{"formula": "rhombohedral Rh2(SO4)3", "sg": "R-3", "xc": "r2SCAN", "m_h (∥ ab) [mₑ]": 14, "hole effective mass along the c axis [mₑ]": 22}